Task: estimate the r2SCAN+rVV10 result for Cu₂Mn₃Te₄ in I-42m.
Answer: net magnetization 0.00 Bohr magnetons per atom

Task: estimate the r²SCAN result for Re₃Ge in Pm-3n.
Answer: net magnetization 0.00 Bohr magnetons per atom